Relaxed structures from a DFT study of interstitial H next to interstitial H in GeO2 (P3121)

They can include metastable forms, forms that only their symmetry keeps from distorting, and reference structures, such as a clean host or a free molecule. Many lattices were held, and may come from another functional. Learned potentials proposed many of the starting structures, and made any amorphous part.

A supercell with the defect (24 Ge, 2 H and 48 O atoms), relaxed in r2SCAN:
74
Lattice="0 -8.6383 -5.6746 0 8.6383 -5.6746 9.9746 0 5.6746" pbc="T T T"
Ge 2.32 0 -9.442
O 1.227 -1.28 -8.966
O 0.754 -3.905 -8.072
O 3.299 0.355 -8.038
Ge 1.365 -2.345 -7.577
Ge 3.877 1.934 -7.57
O 3.014 -2.591 -7.064
O 0.513 1.728 -7.079
O 5.52 1.683 -7.054
O 5.516 -1.752 -6.17
O 0.531 -1.673 -6.189
O 3.024 2.611 -6.2
O 0.488 6.937 -6.181
Ge 1.398 -6.222 -5.656
Ge 3.857 -1.949 -5.67
Ge 1.37 2.38 -5.697
Ge 6.353 2.415 -5.706
O 8.048 -0.54 -5.233
O 0.783 3.944 -5.187
O 5.702 3.951 -5.198
O 0.689 -4.712 -5.148
O 3.267 -0.391 -5.147
H 9.329 1.107 -4.738
H 8.968 1.749 -4.723
O 3.691 -3.02 -4.291
O 8.692 -3.044 -4.284
O 1.216 1.323 -4.308
O 6.258 1.372 -4.3
O 3.672 5.633 -4.29
O 1.423 -7.226 -4.224
Ge 4.746 -4.313 -3.782
Ge 2.248 0.018 -3.782
Ge 7.201 -0.008 -3.798
Ge 4.71 4.316 -3.803
O 3.735 -5.642 -3.279
O 1.203 -1.285 -3.273
O 3.706 2.974 -3.323
O 6.13 -1.261 -3.226
O 8.608 3.156 -3.148
O 0.783 -3.896 -2.397
O 5.75 -3.911 -2.403
O 3.211 0.416 -2.373
O 8.244 0.408 -2.445
O 5.687 4.696 -2.403
Ge 8.864 -6.676 -1.898
Ge 6.359 -2.362 -1.882
Ge 1.371 -2.337 -1.883
Ge 3.857 1.967 -1.898
Ge 8.821 1.961 -1.88
Ge 6.343 6.23 -1.892
O 3.028 -2.573 -1.393
O 8.026 -2.564 -1.406
O 5.501 1.701 -1.372
O 7.998 5.926 -1.414
O 0.526 1.706 -1.333
O 7.949 -5.867 -0.639
O 3.021 2.711 -0.55
O 5.541 -1.741 -0.464
O 8 2.552 -0.456
Ge 3.876 -1.948 0.003
Ge 8.851 -1.909 -0.005
Ge 6.337 2.352 0.025
Ge 8.812 6.611 -0.025
O 3.281 -0.387 0.5
O 8.218 -0.367 0.514
O 5.744 3.92 0.511
O 8.696 -2.955 1.39
O 6.174 1.3 1.418
Ge 9.709 -4.268 1.929
Ge 7.231 0.001 1.917
Ge 9.76 4.308 1.881
O 8.768 2.956 2.343
O 6.208 -1.323 2.415
O 8.23 0.403 3.304

A supercell with the defect (24 Ge, 2 H and 48 O atoms), relaxed in HSE06:
74
Lattice="0 -8.6383 -5.6746 0 8.6383 -5.6746 9.9746 0 5.6746" pbc="T T T"
Ge 2.326 -0.009 -9.444
O 1.246 -1.277 -8.95
O 0.753 -3.888 -8.09
O 3.299 0.374 -8.057
Ge 1.36 -2.345 -7.577
Ge 3.869 1.938 -7.572
O 0.49 1.734 -7.066
O 2.992 -2.587 -7.047
O 5.498 1.699 -7.045
O 5.494 -1.759 -6.19
O 0.506 -1.69 -6.209
O 3.001 2.591 -6.217
O 0.466 6.923 -6.197
Ge 1.388 -6.24 -5.657
Ge 3.853 -1.961 -5.671
Ge 1.363 2.364 -5.698
Ge 6.346 2.405 -5.708
O 8.063 -0.557 -5.204
O 0.785 3.913 -5.171
O 5.705 3.926 -5.181
O 0.693 -4.743 -5.13
O 3.265 -0.421 -5.133
H 9.319 1.109 -4.726
H 8.956 1.751 -4.714
O 1.423 -7.259 -4.251
O 8.71 -3.064 -4.304
O 3.709 -3.035 -4.308
O 1.232 1.3 -4.327
O 6.268 1.354 -4.322
O 3.69 5.612 -4.304
Ge 4.749 -4.32 -3.783
Ge 2.255 0.011 -3.783
Ge 7.207 -0.005 -3.796
Ge 4.721 4.311 -3.8
O 3.744 -5.633 -3.264
O 1.221 -1.278 -3.256
O 3.726 2.984 -3.302
O 6.149 -1.249 -3.213
O 8.628 3.158 -3.139
O 8.236 0.432 -2.455
O 0.776 -3.878 -2.413
O 5.745 -3.891 -2.422
O 3.214 0.433 -2.392
O 5.692 4.718 -2.419
Ge 8.858 -6.673 -1.898
Ge 6.349 -2.357 -1.885
Ge 1.361 -2.337 -1.883
Ge 3.851 1.967 -1.896
Ge 8.815 1.967 -1.88
Ge 6.339 6.238 -1.894
O 3.002 -2.573 -1.375
O 7.999 -2.558 -1.392
O 5.48 1.71 -1.356
O 7.977 5.942 -1.397
O 0.504 1.714 -1.323
O 7.931 -5.893 -0.647
O 2.996 2.687 -0.564
O 5.514 -1.756 -0.484
O 7.979 2.543 -0.472
Ge 3.867 -1.965 0.003
Ge 8.844 -1.922 -0.008
Ge 6.333 2.343 0.024
Ge 8.807 6.605 -0.022
O 3.281 -0.419 0.517
O 8.22 -0.395 0.529
O 5.74 3.893 0.526
O 8.713 -2.976 1.369
O 6.192 1.285 1.399
Ge 9.715 -4.274 1.926
Ge 7.24 -0.001 1.915
Ge 9.769 4.302 1.879
O 6.228 -1.314 2.427
O 8.783 2.966 2.362
O 8.228 0.422 3.287

A supercell with the defect (24 Ge, 2 H and 48 O atoms), relaxed in PBEsol:
74
Lattice="0 -8.6383 -5.6746 0 8.6383 -5.6746 9.9746 0 5.6746" pbc="T T T"
Ge 2.323 -0.006 -9.44
O 1.223 -1.291 -8.974
O 0.755 -3.917 -8.058
O 3.304 0.346 -8.03
Ge 1.366 -2.347 -7.574
Ge 3.876 1.937 -7.571
O 3.023 -2.6 -7.07
O 0.52 1.729 -7.091
O 5.529 1.685 -7.067
O 0.54 -1.666 -6.18
O 5.526 -1.741 -6.161
O 3.032 2.613 -6.188
O 0.501 6.942 -6.172
Ge 1.39 -6.234 -5.651
Ge 3.86 -1.949 -5.67
Ge 1.37 2.379 -5.696
Ge 6.351 2.42 -5.708
O 0.69 -4.707 -5.157
O 8.063 -0.521 -5.245
O 3.271 -0.38 -5.159
O 0.789 3.955 -5.193
O 5.701 3.965 -5.204
H 9.32 1.121 -4.733
H 8.948 1.784 -4.717
O 3.684 -3.012 -4.28
O 8.688 -3.038 -4.275
O 1.206 1.324 -4.3
O 6.252 1.38 -4.293
O 3.667 5.638 -4.276
O 1.403 -7.234 -4.209
Ge 4.746 -4.312 -3.781
Ge 2.252 0.018 -3.784
Ge 7.213 0.001 -3.801
Ge 4.714 4.317 -3.796
O 3.721 -5.642 -3.287
O 1.2 -1.29 -3.283
O 3.697 2.974 -3.324
O 6.131 -1.258 -3.241
O 8.592 3.165 -3.153
O 0.788 -3.906 -2.389
O 5.752 -3.915 -2.396
O 3.215 0.406 -2.365
O 8.251 0.405 -2.436
O 5.693 4.689 -2.39
Ge 8.862 -6.672 -1.896
Ge 6.359 -2.354 -1.886
Ge 1.375 -2.338 -1.884
Ge 3.855 1.967 -1.892
Ge 8.821 1.97 -1.881
Ge 6.346 6.235 -1.892
O 3.04 -2.583 -1.402
O 8.034 -2.563 -1.418
O 5.51 1.699 -1.381
O 8.008 5.925 -1.422
O 0.531 1.696 -1.342
O 7.954 -5.848 -0.633
O 5.549 -1.731 -0.458
O 3.024 2.705 -0.533
O 8.009 2.562 -0.445
Ge 3.878 -1.951 0.004
Ge 8.851 -1.906 -0.007
Ge 6.338 2.355 0.025
Ge 8.818 6.613 -0.025
O 3.282 -0.38 0.49
O 8.221 -0.353 0.504
O 5.743 3.932 0.502
O 8.69 -2.947 1.398
O 6.165 1.306 1.425
Ge 9.712 -4.264 1.928
Ge 7.234 0.005 1.916
Ge 9.764 4.308 1.883
O 8.762 2.952 2.334
O 6.202 -1.324 2.403
O 8.228 0.398 3.314

A supercell with the defect (24 Ge, 2 H and 48 O atoms), relaxed in RPBE:
74
Lattice="0 -8.6383 -5.6746 0 8.6383 -5.6746 9.9746 0 5.6746" pbc="T T T"
Ge 2.316 0.009 -9.437
O 1.188 -1.275 -8.985
O 0.764 -3.935 -8.053
O 3.318 0.321 -8.016
Ge 1.368 -2.345 -7.579
Ge 3.891 1.929 -7.568
O 3.04 -2.609 -7.086
O 0.544 1.705 -7.101
O 5.556 1.663 -7.065
O 0.562 -1.637 -6.169
O 3.054 2.644 -6.183
O 0.513 6.973 -6.16
O 5.541 -1.725 -6.147
Ge 1.42 -6.2 -5.653
Ge 3.859 -1.935 -5.669
Ge 1.377 2.397 -5.7
Ge 6.363 2.436 -5.7
O 8.026 -0.507 -5.267
O 0.705 -4.66 -5.175
O 3.279 -0.346 -5.163
O 0.788 3.988 -5.207
O 5.711 4 -5.215
H 9.344 1.094 -4.743
H 8.985 1.738 -4.725
O 3.65 -3.008 -4.273
O 8.657 -3.023 -4.259
O 1.182 1.345 -4.287
O 6.223 1.4 -4.268
O 3.634 5.652 -4.267
O 1.416 -7.186 -4.186
Ge 4.739 -4.307 -3.784
Ge 2.238 0.027 -3.78
Ge 7.185 -0.002 -3.796
Ge 4.699 4.323 -3.8
O 3.711 -5.65 -3.298
O 1.169 -1.289 -3.291
O 3.676 2.963 -3.343
O 6.084 -1.261 -3.238
O 8.572 3.154 -3.172
O 0.794 -3.927 -2.379
O 5.763 -3.941 -2.385
O 8.26 0.373 -2.431
O 5.693 4.664 -2.38
O 3.222 0.384 -2.35
Ge 8.879 -6.678 -1.89
Ge 6.364 -2.363 -1.879
Ge 1.377 -2.341 -1.881
Ge 3.873 1.96 -1.897
Ge 8.83 1.958 -1.885
Ge 6.348 6.226 -1.889
O 3.058 -2.594 -1.411
O 8.056 -2.574 -1.43
O 5.54 1.675 -1.389
O 8.025 5.902 -1.432
O 0.566 1.687 -1.346
O 7.982 -5.826 -0.615
O 3.065 2.748 -0.532
O 5.571 -1.71 -0.438
O 8.037 2.587 -0.438
Ge 3.882 -1.932 0.006
Ge 8.859 -1.888 -0.006
Ge 6.352 2.371 0.026
Ge 8.815 6.625 -0.025
O 3.286 -0.343 0.479
O 8.228 -0.319 0.495
O 5.761 3.967 0.491
O 8.66 -2.935 1.406
O 6.147 1.324 1.441
Ge 9.703 -4.259 1.925
Ge 7.227 0.011 1.923
Ge 9.748 4.313 1.882
O 8.733 2.95 2.329
O 6.175 -1.324 2.4
O 8.251 0.373 3.327
